Calculated properties

We ran HSE06 on the neutral Ag self-interstitial (Ag_i) in Au4Ag7Sb in C2/m (36-atom supercell, referenced to the pure elements) (remark: doubtful: it includes the strain energy of another functional's geometry) and found that its defect formation enthalpy ΔHf is 2.44 eV.
When neutral C at an interstitial site (C_i) in ScMo2Al4 in I4/mmm (28-atom supercell, referenced to the pure elements) is calculated with AM05 (remark: doubtful: it includes the strain energy of another functional's geometry), the defect formation enthalpy ΔHf is 1.29 eV.
When a neutral Pt antisite on the Mg site (Pt_Mg) (next to 7 Pt and 1 Rh) in Mg3RhPt2 in P-3m1 (48-atom supercell, referenced to the pure elements) is calculated with OFR2 (remark: doubtful: it includes the strain energy of another functional's geometry), the defect formation enthalpy ΔHf is 1.83 eV.
When a neutral Ir vacancy (V_Ir) (9-fold site) in ScTiIr in P31m (27-atom supercell, referenced to the pure elements) is calculated with PET-OMat-S (machine-learned potential), the defect formation enthalpy ΔHf is 4.18 eV.
When a neutral vanadium antisite on the Si site (10-fold site) in V2WSi6 in C222 (36-atom supercell, referenced to the pure elements) is calculated with rev-vdW-DF2 (remark: doubtful: it includes the strain energy of another functional's geometry), the defect formation enthalpy ΔHf is 1.09 eV.
We ran LDA on a neutral C vacancy (V_C) in Y4C2Te in P21/m (28-atom supercell, referenced to the pure elements) (remark: doubtful: it includes the strain energy of another functional's geometry) and found that its defect formation enthalpy ΔHf is 0.73 eV.
We ran r2SCAN on a neutral Pd vacancy (V_Pd) (next to 7 Ni and 5 Pd) in CoPd3Ni4 in Pm (32-atom supercell, referenced to the pure elements) and found that its defect formation enthalpy ΔHf is 1.50 eV.
When a neutral Rh vacancy (V_Rh) (next to 2 In and 10 Rh) in Rh7In in Fm-3m (32-site supercell, μ_In at the In-rich limit) is calculated with r2SCAN+rVV10, the defect formation enthalpy ΔHf is 1.70 eV.